DFT results

Crystal & Symmetry & Theory & Computed band gap [eV] \\
\hline
KBaCeBiO6 & F-43m & HSE & 3.47 \\
NaSiB5 & P4mm & r²SCAN+rVV10 & 0.60 \\